DFT results

Within DFT-PBEsol, Li2AgF3 [#164] (at 4.5 GPa) is found to have a median optical excitation energy of 7.965 eV.
Within DFT-HSE06, Ag2ZnSnS4 [#40] is found to have a theoretical band gap of 1.1 eV.